At the SevenNet-0 (machine-learned potential) level, UCuP2 (P4/nmm, no. 129) shows a shear modulus (Hill average) of 39.33 GPa, a Young's modulus (Hill average) of 104.5 GPa, an elastic constant C11 of 177.6 GPa, an elastic constant C12 of 80.45 GPa, an elastic constant C13 of 76.68 GPa and an elastic constant C33 of 114.0 GPa.
At the PET-MAD-S 1.6 (machine-learned potential) level, Hf2GeAs3 (P-4m2, no. 115) shows a shear modulus (Hill average) of 61.44 GPa, a Young's modulus (Hill average) of 153.5 GPa, an elastic constant C11 of 176.8 GPa, an elastic constant C12 of 72.38 GPa, an elastic constant C13 of 53.16 GPa and an elastic constant C33 of 205.6 GPa.
At the MACE-MPA-0 (machine-learned potential) level, Y4HfAu5 (P4/mmm, no. 123) shows a shear modulus (Hill average) of 33.22 GPa, a Young's modulus (Hill average) of 88.65 GPa, an elastic constant C11 of 130.3 GPa, an elastic constant C12 of 71.67 GPa, an elastic constant C13 of 68.20 GPa and an elastic constant C33 of 125.9 GPa.
According to PBEsol, Ti3Te2Se (R32, no. 155) has a shear modulus (Hill average) of 72.38 GPa, a Young's modulus (Hill average) of 177.2 GPa, an elastic constant C11 of 161.3 GPa, an elastic constant C12 of 57.05 GPa, an elastic constant C13 of 79.64 GPa and an elastic constant C33 of 234.2 GPa.
At the SevenNet-0 (machine-learned potential) level, U2SbN2 (P-3m1, no. 164) shows a shear modulus (Hill average) of 41.30 GPa, a Young's modulus (Hill average) of 108.9 GPa, an elastic constant C11 of 169.0 GPa, an elastic constant C12 of 100.1 GPa, an elastic constant C13 of 55.13 GPa and an elastic constant C33 of 151.4 GPa.
According to vdW-DF, CaH2S2 (P-3m1, no. 164) has a shear modulus (Hill average) of 9.47 GPa, a Young's modulus (Hill average) of 24.33 GPa, an elastic constant C11 of 39.54 GPa, an elastic constant C12 of 21.93 GPa and an elastic constant C13 of 9.51 GPa.
At the PET-OMat-S (machine-learned potential) level, Zr2PdNi3Al2 (P3m1, no. 156) shows a shear modulus (Hill average) of 56.44 GPa, a Young's modulus (Hill average) of 149.8 GPa, an elastic constant C11 of 224.9 GPa, an elastic constant C12 of 112.0 GPa, an elastic constant C13 of 96.80 GPa and an elastic constant C33 of 234.3 GPa.
At the PET-OMat-S (machine-learned potential) level, WCo7 (Fm-3m, no. 225) shows a shear modulus (Hill average) of 104.2 GPa, a Young's modulus (Hill average) of 263.7 GPa, an elastic constant C11 of 262.8 GPa, an elastic constant C12 of 148.7 GPa, an elastic constant C44 of 155.9 GPa and a Poisson's ratio (Hill average) of 0.265.
According to MACE-MPA-0 (machine-learned potential), Sc8ZrN6 (R-3, no. 148) has a shear modulus (Hill average) of 75.17 GPa, a Young's modulus (Hill average) of 187.5 GPa, an elastic constant C11 of 279.7 GPa, an elastic constant C12 of 74.11 GPa, an elastic constant C13 of 45.55 GPa and an elastic constant C33 of 230.9 GPa.
At the PET-OMAD-S (machine-learned potential) level, ScSn2N3 (P-3m1) shows a shear modulus (Hill average) of 66.03 GPa, a Young's modulus (Hill average) of 173.6 GPa, an elastic constant C11 of 255.9 GPa, an elastic constant C12 of 101.7 GPa, an elastic constant C13 of 105.9 GPa and an elastic constant C33 of 267.6 GPa.
According to PET-MAD-S 1.6 (machine-learned potential), MgHfZrAg (P4mm) has a shear modulus (Hill average) of 30.78 GPa, a Young's modulus (Hill average) of 80.51 GPa, an elastic constant C11 of 115.6 GPa, an elastic constant C12 of 29.33 GPa, an elastic constant C13 of 62.45 GPa and an elastic constant C33 of 88.42 GPa.
At the MACE-MPA-0 (machine-learned potential) level, In2BiTe (R-3m, no. 166) shows a shear modulus (Hill average) of 13.34 GPa, a Young's modulus (Hill average) of 35.95 GPa, an elastic constant C11 of 54.36 GPa, an elastic constant C12 of 28.89 GPa, an elastic constant C13 of 33.59 GPa and an elastic constant C33 of 52.16 GPa.
According to PET-MAD-S 1.6 (machine-learned potential), La2Rh3Cd (R-3m, no. 166) (on the lattice of La2Rh3Zn) has a shear modulus (Hill average) of 46.84 GPa, a Young's modulus (Hill average) of 126.7 GPa, an elastic constant C11 of 194.4 GPa, an elastic constant C12 of 76.94 GPa, an elastic constant C13 of 131.3 GPa and an elastic constant C33 of 285.4 GPa.
According to PET-OMat-S (machine-learned potential), SrRuSn3 (I4mm, no. 107) has a shear modulus (Hill average) of 17.24 GPa, a Young's modulus (Hill average) of 47.15 GPa, an elastic constant C11 of 85.28 GPa, an elastic constant C12 of 38.60 GPa, an elastic constant C13 of 51.40 GPa and an elastic constant C33 of 82.14 GPa.
At the SevenNet-0 (machine-learned potential) level, AuNi2Sn3 (P63/mmc) shows a shear modulus (Hill average) of 22.92 GPa, a Young's modulus (Hill average) of 63.65 GPa, an elastic constant C11 of 111.7 GPa, an elastic constant C12 of 82.45 GPa, an elastic constant C13 of 81.10 GPa and an elastic constant C33 of 153.8 GPa.
According to PBEsol, In2PAs (R-3m) has a shear modulus (Hill average) of 28.06 GPa, a Young's modulus (Hill average) of 71.89 GPa, an elastic constant C11 of 94.68 GPa, an elastic constant C12 of 35.29 GPa, an elastic constant C13 of 26.96 GPa and an elastic constant C33 of 126.5 GPa.